Calculated properties

When NbRuS₄ (space group P2₁/c) (under an applied pressure of 5 GPa) is calculated with DFT (PBE), the density of states N(E) averaged over approximately EF ± 0.4 eV is 0.550 states/eV per atom.

We ran r2SCAN meta-GGA on PbSi₅C₃Ge₃ (space group Cm) and found that its density of states N(E) averaged over approximately EF ± 0.4 eV is 0.151 states/eV per atom.

When Mo₆SnS₈ (space group R-3) (+1.6% [0001] uniaxial strain) is calculated with DFT (PBEsol) (remark: doubtful), the density of states N(E) averaged over approximately EF ± 0.4 eV is 0.465 states/eV per atom.

We ran DFT-LDA on In (space group R-3m) and found that its density of states N(E) averaged over approximately EF ± 0.4 eV is 0.463 states/eV per atom.